Calculated properties

Crystal; Space group; Case; Method; Remark; D(E) averaged from about 0.4 eV below to about 0.4 eV above EF [states/eV per atom]
YbMgGe; Pnma; neutral Mg antisite on the Ge site (Mg_Ge), 24-atom cell; MS-PBEl; -; 0.295
LaAg3Al2; P6/mmm; Zn substituting for Al, 1 in 12; DFT-HSE06; -; 0.458
NiAgS4; P2/c; -; vdW-DF-cx; -; 0.577
Ru; Fm-3m; -; DFT-r2SCAN; -; 1.018
BaSrMg4; F-43m; neutral Ba self-interstitial (Ba_i), 24-atom cell; r²SCAN+SOC; -; 0.713
Ba2TiRuO6; Fm-3m; neutral Ru vacancy (V_Ru), 40-atom cell; DFT-r2SCAN; doubtful: the average over energy may be far from the value at the Fermi level itself, and can even change the other way; 0.505
HfAu2In; Fm-3m; Zn substituting for In, 1 in 8; rev-vdW-DF2; -; 0.289
Ti3Te; Pm-3n; neutral Te vacancy (V_Te), 32-atom cell; DFT-HSE06; -; 0.973